Formula, Space group, System, Theory, Remark, Result
calcium chloride CaCl₂, P4₂/mnm, "(100)-oriented surface, outermost layer Cl, subsurface Ca, from the bulk band edges", r²SCAN+rVV10, -, EA 2.38 eV
yttrium rhodium copper silicide Y₂Rh₂CuSi₃, Amm2, "(001)-oriented surface, outermost layer Si, subsurface 2 Rh, Si, Y and Cu and, on the other side, outermost layer Y, subsurface Si and Cu", DFT (r2SCAN), -, mean surface energy γ 1.63 J/m2; mean direction-averaged surface stress (tensile positive) 0.0 N/m
monoclinic HfO₂, -, pair made of a Mg substitutional on Hf and a Mg substitutional on Hf, hybrid DFT (HSE06), the host may rearrange around Mg_Hf–Mg_Hf(-1), total magnetic moment in charge state -1 1 μB
thulium rhenium boride Tm₂ReB₆, Pbam, "(010)-oriented surface, outermost layer B, subsurface TmB", DFT (r2SCAN), -, vacuum work function 3.57 eV
Mg2PN3, Cmc21, "(010) surface, ending in N over Mg2P, from the bulk band edges", DFT (r2SCAN), -, EA 0.62 eV
orthorhombic FeS₂(100) slab, -, "outermost layer S, subsurface Fe", DFT (r2SCAN), -, surface energy σ 1.77 J/m2
V₂MnAg₂SrO₈(001) slab, C2/c, "outermost layer a half layer of SrO₂, subsurface V", r²SCAN+U, -, outward relaxation of surface Sr atoms relative to the slab center -0.32 Å
theta-Al₁₃Fe₄, -, -, DFT (r2SCAN), -, net magnetic moment μ 0.00 Bohr magnetons per atom